According to DFT-LDA, NaAg3ZrS4 [P-43m] has a calculated bandgap of 1.27 eV.

According to HSE06 hybrid DFT, CuTi$_4$ [I4/m, no. 87] has a volume per atom of 16.1 Å3/atom.

At the GGA-PBEsol level, GaHg$_3$Sr [I4mm, no. 107] (uniaxial strain ε = +1.5% along [100]) shows a volume per atom of 24.7 Å3/atom.

At the SOGGA level, Pd$_2$PtHf [I4/mmm, no. 139] shows a mean density of states in a window of roughly ±0.2 eV centred on E$_F$ of 0.420 states/eV per atom and a mean magnitude of the group velocity on the Fermi surface of 4.207 10⁵ m/s.

At the GGA-PBEsol level, SnPbMgS$_3$ [P3m1, no. 156] shows a formation energy of -0.79 eV/atom.

According to N12, InZnSrGe$_2$ [Imm2, no. 44] has a mean density of states in a window of roughly ±0.2 eV centred on E$_F$ of 0.336 states/eV per atom.

According to GFN1-xTB (tight binding), Al$_2$Ga$_2$InAs$_5$ [I$\bar{4}$m2, no. 119] (uniaxially strained by +3% along [110], zero transverse strain) has a strain energy per atom of 5.624 meV atom⁻¹ and an axial stress under uniaxial loading (tensile positive) of 2.532 GPa.

At the mBEEF level, AgInS2O8 [C2/m] shows a formation energy of -1.55 eV/atom.

At the GGA-PBEsol level, LaAcCs$_2$SeS$_3$ [Pm, no. 6] shows a formation energy of -1.88 eV/atom.

According to r2SCAN meta-GGA, FrLuS2 [P63/mmc] has a formation energy of -2.06 eV/atom.

According to r²SCAN+D3(BJ), PtSnZr$_2$Se$_8$ [P3m1, no. 156] (+3% isotropic strain within the (0001) plane) has a volume per atom of 25.4 Å3/atom.

At the TASK level, La$_3$O$_4$Br [P4/mmm, no. 123] shows a calculated min. direct gap of 4.767 eV.

At the PET-MAD-S 1.6 (machine-learned potential) level, Ga$_3$AlPt$_4$Ge$_4$ [P$\bar{4}$3m, no. 215] shows a volume per atom of 17.5 Å3/atom.

According to HISS, Pb5Se7 [C2/m] (on the lattice of Sn5Se7) (remark: doubtful) has a calculated min. direct gap of 0.285 eV.

According to GGA-PBEsol, Zn$_3$RuCa$_2$ [R$\bar{3}$m, no. 166] has an elastic stiffness constant C$_{33}$ of 143.6 GPa, an elastic stiffness constant C$_{44}$ of 39.68 GPa, a free-carrier plasma energy averaged over all directions of 3.197 eV, a basal-plane Drude plasma energy ħω_p of 3.027 eV, a c-axis unscreened plasma energy of 3.513 eV and an orientation-averaged ρλ product of 20.05 10⁻¹⁶ Ω m².

At the AK13 level, SrCaC4N4S4 [C2] shows a calculated min. direct gap of 4.690 eV.